Computed values

Crystal	Symmetry	System	Method	Remark	Result
Mo<sub>3</sub>W<sub>2</sub>Nb<sub>2</sub>(100) surface	C2/m, no. 12	14.9 Å film	OFR2	doubtful: it includes the strain energy of another functional's geometry	surface energy 3.28 J/m²
Mg<sub>6</sub>TeSe<sub>5</sub>	C2/m, no. 12	-	PET-OMat-S (machine-learned potential)	-	bulk modulus 55 GPa
ZnAg<sub>4</sub>Pd<sub>5</sub>(110) surface	P4/mmm, no. 123	6.0 Å film	DFT (r2SCAN)	-	density of states within about 0.2 eV of the Fermi level 0.527 states/eV per atom
Sn<sub>2</sub>GaAg	P4/mmm, no. 123	-	MACE-MPA-0 (machine-learned potential)	-	shear modulus (Hill average) 10.29 GPa; Young's modulus (Hill average) 28.93 GPa; elastic constant C11 67.90 GPa; elastic constant C12 44.59 GPa; elastic constant C13 45.49 GPa; elastic constant C33 55.04 GPa
AuMgBa<sub>2</sub>	P4/mmm, no. 123	-	DFT (r2SCAN)	-	computed band gap 0.00 eV
CaCsSbBr<sub>6</sub>	P312, no. 149	-	MACE-MPA-0 (machine-learned potential)	-	volume 45.1 Å³ per atom
AlRh<sub>5</sub>Ti<sub>4</sub>(110) surface	P4/mmm, no. 123	4.1 Å film	DFT (PBEsol)	-	density of states within about 0.2 eV of the Fermi level 0.859 states/eV per atom
AlCo<sub>2</sub>Si<sub>2</sub>	P-3m1, no. 164	tin at the silicon position, 1 in 18	PET-MAD-S 1.6 (machine-learned potential)	-	substitution energy 1.65 eV
WCs<sub>2</sub>OBrCl<sub>4</sub>	I4mm, no. 107	-	SCAN+rVV10	doubtful: the average over energy may be far from the value at the Fermi level itself, and can even change the other way	density of states within about 0.4 eV of the Fermi level 0.298 states/eV per atom
Au<sub>2</sub>VNb<sub>2</sub>	I4/mmm, no. 139	molybdenum at the vanadium position, 1 in 5	rMGGAC	-	density of states within about 0.4 eV of the Fermi level 0.666 states/eV per atom
Mn<sub>2</sub>BaC<sub>2</sub>(101) surface	I4/mmm, no. 139	10.2 Å film	optPBE-vdW	-	work function 3.78 eV
Ga<sub>3</sub>PdCa<sub>3</sub>Ge<sub>2</sub>	P31m, no. 157	neutral palladium-on-germanium antisite defect, 54-atom cell, from the pure elements	r2SCAN+D3(BJ)-ATM	doubtful: it includes the strain energy of another functional's geometry	formation energy -0.20 eV